Simulation summary

Compound & Space group & Case & Method & Remark & Result \\
\hline
LiZrIrSi & F-43m & - & r2SCAN-L & - & volume 15 Å³/atom \\
Y8C2BiPb3 & Amm2 & +1.6% biaxial strain in the (001) plane & r2SCAN meta-GGA & - & density of states within about 0.4 eV of the Fermi level 0.422 states/eV per atom; energy relative to the unstrained cell 6.622 meV/atom; mean in-plane stress, positive in tension 2.407 GPa \\
cubic Zr4Cu3Ni5Sn4 intermetallic & P-43m, No. 215 & - & r2SCAN+rVV10 & - & formation energy -0.4 eV/atom \\
trigonal Cr4Zn2CP & P-3m1, No. 164 & - & MVS & - & density of states within about 0.2 eV of the Fermi level 0.914 states/eV per atom; spin polarisation near the Fermi level -19.48 % \\
MnNiGe & P63/mmc & spins 90° spiral & rVV10 & - & magnetic moment 0.0 μB/atom \\
orthorhombic C2H6IN & Pbca, No. 61 & - & rVV10 & without LO-TO splitting & highest zone-center phonon 3032 cm-1 \\
orthorhombic Ni2InBi3 intermetallic & Amm2, No. 38 & - & GGA-PBEsol & - & density of states within about 0.2 eV of the Fermi level 0.581 states/eV per atom \\
IrTi4Al5 & P4/mmm & - & HSE06 hybrid DFT & - & volume 16 Å³/atom \\